DFT results

hexagonal AlS (P63/mmc), external pressure of 3 GPa / r2SCAN+D3(BJ) / lowest zone-center optical phonon frequency (negative if imaginary): 43.85 cm⁻¹
BaAg3Ga (I4mm) / r²SCAN / lowest zone-center optical phonon frequency (negative if imaginary): 22.12 cm⁻¹
monoclinic Ag2HgSiS2Se2 (C2) / GGA-PBEsol / lowest zone-center optical phonon frequency (negative if imaginary): 22.57 cm⁻¹
orthorhombic Ba2Pd3Ga (Pmm2), lattice parameters set to Ba2Au3Ga values / HSE / lowest zone-center optical phonon frequency (negative if imaginary): 40.98 cm⁻¹